Simulation summary

TiVTa2Si4 [#25], shear strain of +2.25% between the [010] and [001] directions | PET-OMat-S (machine-learned potential) | energy relative to the unstrained cell: 2.383 meV/atom | shear stress: 2.346 GPa
CdPbSeTe [#156] | LDA | mean electron effective mass: 0.32 electron masses
TiHfO4 [#7], uniaxial strain ε = +0.75% along [001] | HSE06 | calculated smallest direct gap: 5.050 eV
Ga5InPAs5 [#8], biaxial ε∥ = -1.5%, (010) plane | PBE+D3(BJ) | energy relative to the unstrained cell: 4.890 meV/atom | mean in-plane stress, positive in tension: -2.200 GPa
In2CuAuO4 [#12] | MACE-MPA-0+D3(BJ) (machine-learned potential) | lowest optical phonon at the zone centre (negative if imaginary): 64.07 cm⁻¹
Sn2PbBaO6 [#6] | PBE (remark: doubtful: it includes the strain energy of another functional's geometry) | formation energy: -1.82 eV per atom
NbMoAl10 [R-3] | r2SCAN | volume: 15.5 Å³ per atom
ZnCd3Te2Se2 [#38], uniaxial strain ε = -2.4% along [001] | PBEsol | hole mass (harmonic mean over directions): 0.152 m_e | energy relative to the unstrained cell: 1.529 meV/atom | uniaxial stress, positive in tension: -0.623 GPa
InAgSSe [#9] | PET-OMat-S (machine-learned potential) (remark: without LO-TO splitting) | highest zone-center phonon frequency: 287 cm⁻¹
PbSrCl4 [#166], ε = +4.5% along [11-20], all other strain components zero | LDA | calculated band gap: 3.95 eV
VHfO4 [#4], biaxial ε∥ = +3%, (010) plane | PBEsol | density of states within about 0.4 eV of the Fermi level: 0.387 states/eV per atom | spin polarisation near the Fermi level: 96.93 % | largest spin moment on one atom: 0.994 μB
Zr2HfGeSe8 [#25] | PBE | calculated band gap: 0.00 eV